Formula; Space group; System; Functional; Result
MnSn; C2/m; -; r2SCAN; "D_calc 7.240 g cm⁻³; mean nearest-neighbour distance 2.756 Å; lattice constant a 13.19 Å; cell length b 4.477 Å; unit-cell edge length c 5.579 Å; conventional unit cell angle β 104.7 °"
U4B3C5; Pmm2; +2.4% uniaxial strain along [100]; PBEsol; "DOS within ~0.4 eV of E_F 1.149 states/eV per atom; energy difference ΔE with respect to the unstrained lattice 5.001 meV/atom; uniaxial stress (tension positive) 5.452 GPa"
In3Ga4SbAs6; R3m; biaxially strained by +1% in the (0001) plane; r2SCAN; "energy difference ΔE with respect to the unstrained lattice 2.032 meV/atom; mean in-plane stress σ_∥ (positive = tensile) 1.291 GPa"
Ni6InSb; P4/mmm; -; PBEsol; E_form -0.15 eV per atom